Computed values

r2SCAN+D3(BJ) run on In5Ga3Se8 (indium gallium selenide) (#156) finished: lattice constant a = 3.915 Å, lattice constant c = 33.34 Å, density = 5.308 g/cm³, mean distance to the nearest neighbour = 2.569 Å, shortest distance from Se to its first shell of neighbours = 2.505 Å, longest distance from Se to its first shell of neighbours = 2.621 Å
DFT-PBEsol run on Sc2Sn2O7 (scandium tin oxide) (#12) finished: elastic Debye temperature = 398.2 K
PET-OMat-S (machine-learned potential) run on intermetallic MoAu4Ni3 (#139), 6 GPa finished: volume = 14 Å³/atom
DFT-r2SCAN run on CuIn2AsSe2 (I-4m2) finished: bulk modulus = 60 GPa